First-principles data

Within r2SCAN+rVV10, tetragonal SrSnN2 (strontium tin nitride) (I-42d) is found to have a volume of 16.7 Å^3/atom.
ferruccite (NaBF4) was studied in an optimally tuned hybrid (PBE-based), where its calculated band gap indirectness (E_dir − E_g) from the optimally tuned hybrid equals 0.25 eV, its tuned amount of Fock exchange in the short range equals 50.0 % and its second central moment of the Wannier function used in the tuning procedure equals 1.15 Å².